DFT results

formula  theory  remark  dissociation energy (T = 0 K) [eV]
gas-phase dissociation La(SiH3)3⁺ (rearranged) → La(SiH3)2⁺ (rearranged) + SiH3  ωB97M-V//ωB97X-D3(BJ)  not checked against measurements  1.66